First-principles data

We ran r2SCAN+rVV10 with the RPA's correction on a neutral Ag vacancy in AgGaTeS in Cc and found that its energy of a vacancy of Ag with the RPA's correction is 0.75 eV. When a neutral Ag monovacancy (V<sub>Ag</sub>) in AgInSeTe in I2<sub>1</sub>2<sub>1</sub>2<sub>1</sub> is calculated with r2SCAN with the RPA's correction, the energy of a vacancy of Ag with the RPA's correction is 0.90 eV. We ran r2SCAN+rVV10 with the RPA's correction on a neutral Ag monovacancy (V<sub>Ag</sub>) in ordered AgGaTe<sub>0.5</sub>S<sub>1.5</sub> in C2 and found that its energy of a vacancy of Ag with the RPA's correction is 0.97 eV. We ran r2SCAN+rVV10 with the RPA's correction on a neutral Ag vacancy in rock-salt AgF in Fm-3m and found that its energy of a vacancy of Ag with the RPA's correction is 0.93 eV.